Calculated properties

C substituting for Si at the metastable form of the coincidence interface of Si-terminated NiSi2(111) with O-terminated α-quartz SiO2(0001), solute on the most compressed Si site, one per 0.88 nm², 7:4 cell match, 19.1° rotation, SiO2 strain 2.4% and 2.4% | r2SCAN meta-GGA (remark: not checked against measurements; an idealized interface, with no sites tried inside the SiO2; the partner has distorted; the clean interface may be only metastable) | segregation energy from its most stable form, off the lattice sites beside an empty Si site, in bulk NiSi2 (negative if bound): 0.76 eV